(110) Ti₂GaAl surface (space group Pmmm, no. 47), 4.6 Å slab / PBEsol+SOC / work function 4.4 eV
(100) W₂MoSi₆ surface (space group C2/m, no. 12), 3.9 Å slab / DFT-PBEsol / work function 4.8 eV